First-principles data

formula & space group & system & method & remark & isotropic ²⁹Si hyperfine coupling a [MHz] & axial ²⁹Si hyperfine coupling b (A∥ = a + 2b) [MHz] \\
\hline
diamond cubic Si & Fd-3m & Au on Si's site next to Sn on Si's site, charge +1, spin 1, about C3v symmetry, nucleus: Si with 4 Si at 2.35 to 2.36 Å, 5.94 Å from the atom with the most spin, mean of 6 alike & PBEsol on HSE06 geometries & the ground state is unsure; the isotropic part lacks core polarization & -7.19 & -2.04 \\
4H-SiC & - & arsenic-scandium pair (AsSi–ScSi), 4H polytype, charge +1, spin 1/2, on the hexagonal site of Si and the quasi-cubic site of Si, about Cs symmetry, nucleus: Si with 4 C at 1.87 to 1.89 Å, 4.5 Å from the atom with the most spin, mean of 2 alike & r²SCAN on HSE06 geometries & the isotropic part lacks core polarization & -6.57 & -2.54 \\
β-Si3N4 & P63/m & B on Si's site next to Ge on Si's site, charge 0, spin 1/2, about Cs symmetry, nucleus: Si with 4 N at 1.72 to 1.74 Å, 3.5 Å from the atom with the most spin, mean of 2 alike & PBEsol on HSE06 geometries & the isotropic part lacks core polarization & 3.52 & -0.33 \\
HfSiO4 & I41/amd & Si on Hf's site next to a vacancy of Hf, charge -1, spin 1/2, about C1 symmetry, nucleus: Si with 4 O at 1.62 to 1.63 Å, 3.49 Å from the atom with the most spin & PBEsol on HSE06 geometries & the isotropic part lacks core polarization & 1.01 & -0.25 \\